Simulation summary

r2SCAN meta-GGA gives monoclinic As4 Ge2 K3 Rb1 (space group Cm, No. 8) (+2% [100] uniaxial strain, lateral dimensions fixed) an E_strained − E_unstrained of 1.454 meV atom⁻¹ and a σ (uniaxial, tension positive) of 0.718 GPa.

optB86b-vdW predicts that tetradymite-type Bi2Te2Se (space group R-3m, No. 166) (+3% strain applied along the [1-100] axis) has an E_strained − E_unstrained of 4.531 meV atom⁻¹ and a σ (uniaxial, tension positive) of 1.498 GPa.